Computed values

According to SevenNet-l3i5 (machine-learned potential), AgCuGeS3 (space group Cm) (-1.5% (001) biaxial strain) has a volume of 20.5 Å³ per atom.